First-principles data

Crystal	Space group	System	Functional	Remark	Result
CO adsorbates on η2-CuAl(001) with Al/Cu termination, b < c < a axis convention	-	1.23 nm² cell	RPBE//rev-vdW-DF2	not checked against measurements; the surface itself rearranges; a forced packing, past saturation	mean adsorption energy per adsorbate at 13.0 per nm² (negative values mean binding) 0.01 eV
(110) face of tungsten, initially clean, with 14.2 F per nm² added	-	one impact of a neutral 15 eV Ar atom, incident along the normal, aimed at a point 0.1 Å from the middle of the widest gap between the top atoms, on a line that passes 1.92 Å from F 1.6 Å above the top and 1.74 Å from F 1.2 Å above the top, slab at 0 K	r2SCAN molecular dynamics	not checked against measurements; one trajectory, not a mean	post-relaxation number of broken bonds between the remaining slab atoms 1; number of bonds formed anew between the slab's remaining atoms, relaxed structure 1
H3O⁺-mediated Mo–O bond hydrolysis in MoO2(OH)–OMoO2OH (MoO3 cluster model) in aqueous solution	-	3 further explicit waters, etchant at 1 mol/L, hydrolysis	PBE0-D3(BJ)/SMD//B3LYP-D4	this method missed its lab check; includes the metal's uptake of water; the metal may hold too few waters; forms with a further bridge, which can be much lower, were left out	free energy of the pre-reaction complex with respect to the isolated reactants at 25 °C 27.4 kJ mol⁻¹; free energy change from the separate reactants to the Mo-O bond-breaking transition state at 25 °C 66.7 kJ mol⁻¹; ΔG of the product complex vs. separated reactants (25 °C) 63.2 kJ mol⁻¹
hydroxylated α-Al2O3 (0001) facet with bridge-bonded OH at a surface concentration of 15.3/nm²	-	Al atom (in CH3AlClO3; bonded to C and Cl, and to 3 O of the surface) of the adsorbed product of the step O-AlMeCl* + O3 → O-AlCl(CH2-OOOH)* (earlier: AlMe2Cl monomer binds at O-H and loses Me as CH4), coverage 0.73 per nm²	r2SCAN+rVV10	the product may have lower forms	interatomic distance between bonded Al and C atoms 2.05 angstrom; interatomic distance between bonded Al and Cl atoms 2.46 angstrom; shortest Al–O bond length to the surface 1.73 angstrom; largest Al(adsorbate)–O(surface) bond distance 1.99 angstrom; z coordinate relative to the highest non-hydrogen atom of the slab without adsorbate 1.0 angstrom
a-InGaZnO4 (6.9 OH/nm²)	-	surface O atom (bonded to Ga and In, and to Zr of the adsorbate; 0.5 Å below the adsorbate-free surface's top heavy atom) beside the adsorbed product of the step O-H* + O-Zr(C5H5)(NMe2)2* → (O)2Zr(C5H5)(NMe2)* + HNMe2 (earlier: ZrCp(NMe2)3 binds at O-H and loses NMe2 as HNMe2), coverage 0.86 per nm²	HSE06 ΔSCF on r2SCAN+rVV10 geometries	its lab check passed, but had no case like this; one small patch, and a learned potential made the glass; the surface is metastable, as it has a lower form; the product may have lower forms	E_B(O 1s) (adsorbate-free surface E_vac = 0, calibrated to one experimental line) 535.24 eV; oxygen 1s core-electron binding energy shift (ΔCEBE) from the same level in the substrate 0.71 eV
otherwise clean Ge(001)-2×1 under −1.5% in-plane strain	-	reaction GeH3* → GeH2* + H* (decomposition of an adsorbed fragment; the group's H moves to a surface Ge atom that is three or more bonds from its site) at the two atoms of one dimer (Ge-GeH3 and Ge-H), 2.48 nm² cell	RPBE//r2SCAN+rVV10	not checked against measurements	E_rxn 0.73 eV; E_rxn to the product, at the best site located -0.19 eV
hexagonal GaN	-	Be_Ga-Va_Ga associate, net spin 2 μB at charge +2 and 1 μB at charge +1	DD-r2SCAN	the same atoms are lower as another defect	(+/2+) level relative to the valence band maximum 0.88 eV; (+/2+) level's depth below the conduction band minimum 2.81 eV
a-In-Zn-O (cation ratio In:Zn = 5:1)	-	O atom (bonded to 4 In at 2.08 to 2.27 Å), defect-free, quenched sample 5	DFT (r2SCAN)	such values missed their lab check; a learned potential made the glass; the sign means little, as η is near 1	electric quadrupole coupling constant C_Q of the O-17 nucleus -2.64 MHz; η_Q 0.96
Al(C2H5)2I* → Al(C2H5)2* + I* on the Al-terminated D0₂₃ ZrAl3(110) surface	-	-	optB88-vdW//rev-vdW-DF2	the same calculation in rev-vdW-DF2 missed its lab check; no saddle, as the path falls straight to the products; a reactant or product has no intact minimum; further bonds break past the saddle	maximum energy along the proposed reaction path, relative to the gas-phase reactant -1.70 eV
monoclinic HfO2	P21/c	C on O's site next to Si on Hf's site, on the O site with 4 Hf neighbours at a mean 2.20 Å, net spin 0 μB at charge 0 and 1 μB at charge -1	hybrid DFT (HSE06)	it has rearranged away from the named sites; one charge is never the lowest (negative U); a lower electronic state was found; such energies were too low in their lab check	E_opt (vertical), electron photoionization to the conduction band from charge -1 4.44 eV
hydroxylated rutile SnO2(110), with 4.7 terminal OH and 4.7 bridging OH per nm²	-	ordered monolayer of the silanetriol C8H20O3Si (O-H* + R-Si(OH)3 → O-Si(OH)2R* + H2O, R = octyl), 3.11 molecules per nm², 2 per cell	optB88-vdW on rev-vdW-DF2 geometries	this kind of calculation missed its lab check; sensitive to the slab's thickness; such changes were mostly too negative; the silanes aren't cross-linked	coating-induced work function change Δφ from the vacuum level shift under flat-band conditions 0.22 eV
α-quartz SiO2(0001), geminal silanol density 9.7 nm⁻², loaded with 2.8 nm⁻² HF	-	one impact of a neutral 50 eV Ar atom, incident along the normal, on a line that passes 1.49 Å from H 2.4 Å above the top and 1.65 Å from O 1.6 Å above the top, slab at 0 K, depths below the host's highest atom, negative above it	r2SCAN molecular dynamics	one trajectory, not a mean	nearest-neighbor distance d_NN of the projectile at 27.6 fs 1.49 angstrom; nearest-neighbor distance d_NN of the projectile at 29.6 fs 1.47 angstrom; nearest-neighbor distance d_NN of the projectile at 47.8 fs 1.96 angstrom; nearest-neighbor distance d_NN of the projectile at 94.3 fs 2.45 angstrom; nearest-neighbor distance d_NN of the projectile at 175 fs 2.25 angstrom; nearest-neighbor distance d_NN of the projectile at 252.1 fs 2.95 angstrom